First-principles data

We ran LDA on a neutral nickel vacancy (VNi) (site 1 of 4) in monoclinic Sc3Ni8Sn (Cm) (36-atom host supercell, chemical potentials taken from the elemental phases) (remark: doubtful: it includes the strain energy of another functional's geometry) and found that its defect formation energy is 1.6 eV.